Calculated properties

WC run on Ta6PtAg (Pm-3, #200) finished: calculated band gap = 0.00 eV